DFT results

1. 4H-SiC in P63mc, Na on C's site, 4H polytype, hexagonal (h) C site, charge +3, Na relaxed off the site, like an interstitial beside a vacancy, no free-carrier scattering, 1e20 defects/cm³, averaged over directions: HSE06 (partly with r2SCAN force constants) + T-matrix and Boltzmann transport (remark: the same calculation in r2SCAN missed its lab check on dopants that give free carriers; the defect's scattering is probably a little low; from a small supercell, whose images affect the defect strongly) lattice thermal conductivity κL at room temperature for a boundary mean free path of 20 nm 23.0 W/m·K, lattice thermal conductivity κL at room temperature for a boundary mean free path of 100 nm 45.1 W/m·K, lattice thermal conductivity κL at room temperature for a boundary mean free path of 1000 nm 69.7 W/m·K